Computed values

Compound  Case  Theory  Remark  Classical barrier for hole capture at charge state -1 (configuration-coordinate diagram) [eV]
tetragonal SrTiO₃  Rh incorporated on the Ti sublattice, N↑ − N↓ equivalent to 1 μB at q = 0 and 0 μB at q = -1  DFT-r2SCAN  the carrier changes its orbital on the way; depends on the cell's size; may include a distortion of the host itself; from an extrapolated curve; such barriers missed their lab check, and real ones can be far lower  0.00